DFT results

compound; symmetry; system; method; remark; surface energy γ [J/m2]
(021) Sr₃GeBr₂ surface; C2/m, No. 12; -; r²SCAN; -; 0.40
(001) La₄Fe₃IrSi₄ surface; P4̄m2, No. 115; -; r²SCAN; -; 0.40
(111) Sc₈C₂N₃ surface; C2/m, No. 12; -; r²SCAN; -; 1.50
(213) KFeO₂ surface; I4̄2d, No. 122; -; r²SCAN; may be polar; 0.99
(010) GaSi₃C₃N surface; Pm, No. 6; -; r²SCAN; -; 2.69
(303̄1) Ba₄Zn₃Ga₅ surface; P6̄m2, No. 187; -; r²SCAN; -; 0.67
Cu2BeSiTe4; I-4; (100) surface; r²SCAN+rVV10; -; 0.79
(202̄1) Y₃SnN₂ surface; P6₃/mmc, No. 194; -; r²SCAN; -; 1.25